First-principles data

- CaAl₂Br₈ [C2/m], Co substitutional on Al: the study of a defect (r²SCAN+rVV10, along one configuration coordinate) width of the defect's emission band at half its height, at 300 K 0.39 eV, defect's Huang-Rhys factor 18.9